Computed values

Fe₄Pt₆CoNi (P4/mmm, tetragonal), at 6 gigapascals
functional: GGA-PBEsol
volume change: -2.130 %

Sc₂AuTl (P4/mmm, tetragonal)
functional: GGA-PBEsol
elastic-constant Debye temperature T_D: 216.6 K

Ca3GeO5 (P-43m)
functional: HSE
cell parameter a: 5.065 Å
crystallographic density D_x: 3.486 g cm⁻³
mean nearest-neighbour (NN) spacing: 2.042 Å
shortest O–neighbor distance in the first coordination shell: 1.740 Å
d_max from O to its first coordination shell: 2.647 Å
observed: Ca3GeO5 (triclinic, P-1): density 3.55 g/cm³

LaCuSeSO₈ (P3m1, trigonal)
functional: r²SCAN
calculated electronic band gap: 0.92 eV

BaAg2SiO3Se (Cmm2), +2% biaxial strain in the (100) plane, other dimensions held
functional: r²SCAN
calculated electronic band gap: 0.53 eV

CaBi₂O₆ (P3̄1m, trigonal), +1% biaxial strain parallel to (101̄0), zero out-of-plane strain
functional: HSE
calculated electronic band gap: 2.68 eV

Co₂Ni₃Al₃ (Amm2, orthorhombic)
functional: optB88-vdW
magnetic moment: 0.12 μB per atom

Nb₃Mn₈Zn (P3m1, trigonal)
functional: HISS
calculated electronic band gap: 0.00 eV

KLiSn4Cl10 (I422)
functional: HSE06@PBE
calculated electronic band gap: 3.75 eV

Cd₂Mg₄S₅Se (P3m1, trigonal), +4.5% [112̄0]/[0001] shear strain
functional: HSE
calculated direct band gap: 2.277 eV
directionally averaged hole effective mass (harmonic mean): 0.499 mₑ
ΔE vs. the undeformed cell: 2.616 meV per atom
shear stress: 0.768 GPa

RbKCl₂F₁₂ (R3̄, rhombohedral), -1% (112̄0) biaxial strain
functional: HSE
calculated electronic band gap: 4.63 eV

Mg₂SnSe₄ (I4̄2m, tetragonal)
functional: PET-MAD-S 1.6+D3(BJ) (machine-learned potential)
lowest zone-center optical phonon frequency (negative if imaginary): 74.55 cm^-1

Pd2Ni3In2 (C2/m)
functional: GGA-PBEsol
density of states within about 0.2 eV of the Fermi energy: 0.691 states/eV per atom
G_H: 41.96 GPa
Young's modulus (Voigt–Reuss–Hill average): 116.1 GPa
Poisson's ratio from the Hill-averaged bulk and shear moduli: 0.383
longitudinal sound speed in the polycrystalline material: 4.623 km s⁻¹
polycrystalline shear wave velocity: 2.011 km s⁻¹

Ni₂RhAl₅ (Imm2, orthorhombic)
functional: HSE
formation energy from the elements: -0.60 eV/atom

Cd₂Al₂Te₄Se (P3̄m1, trigonal)
functional: MS-PBEl
conduction-band effective mass: 0.31 mₑ

CoAl₂TeO₈ (Cmmm, orthorhombic)
functional: SevenNet-l3i5 (machine-learned potential)
atomic volume: 10.0 Å3/atom